First-principles data

[r2SCAN] MnZn3Te4 [R3m], spins parallel: volume = 29.1 Å³ per atom
[PBEsol+DMFT] CrTlF6 [R-3], (0001)-plane biaxial strain: -0.75%: largest lasting moment of a d shell in the paramagnet = 2.927 μB, largest instantaneous moment of a d shell = 3.018 μB
[WC] BiSrSeS [R3m]: density of states within about 0.2 eV of the Fermi level = 0.532 states/eV per atom, mean Fermi velocity = 4.326 10⁵ m/s
[PBEsol] BiAgCs2Br6 [Fm-3m], biaxially strained by +3% in the (111) plane, cell otherwise fixed: energy relative to the unstrained cell = 10.04 meV/atom, mean in-plane stress, positive in tension = 1.458 GPa
[rVV10] VPtSSe3 [P3m1] (remark: doubtful: the cell is unstable against strain in DFT): bulk modulus = 50 GPa
[PBEsol] TaCu2LiSeS3 [C2] (remark: doubtful): hole mass (harmonic mean over directions) = 0.791 m_e
[GW (G₀W₀@HSE06)] Ge4Zn2O4Br3Cl [P1], at 2 GPa: calculated band gap = 3.67 eV
[GAM] TiMo3S4Se4 [P3m1]: density of states within about 0.4 eV of the Fermi level = 0.151 states/eV per atom
[r2SCAN] Sn2Os3Nb2 [R3m], uniaxial [0001] strain of -3%, laterally clamped: mean distance to the nearest neighbour = 2.635 Å, shortest distance from Sn to its first shell of neighbours = 2.609 Å, longest distance from Sn to its first shell of neighbours = 3.301 Å
[r2SCAN] CaTiBr6 [R-3]: onset of strong absorption (10 per μm) = 1.882 eV, reflectance at 589 nm = 30.68 %, refractive index at 589 nm = 2.898, extinction coefficient at 589 nm = 1.236, refractive index at 193 nm = 1.493, extinction coefficient at 193 nm = 0.621
[r2SCAN] W2TaS2Se4 [P3m1] (remark: doubtful: it includes the strain energy of another functional's geometry): formation energy = -0.81 eV per atom
[PBEsol] ZnCaOS [P6_3mc]: elastic constant C33 = 106.8 GPa, elastic constant C44 = 34.16 GPa, Poisson's ratio (Hill average) = 0.300, longitudinal speed of sound in a polycrystal = 5.779 km/s, transverse speed of sound in a polycrystal = 3.091 km/s, elastic Debye temperature = 399.8 K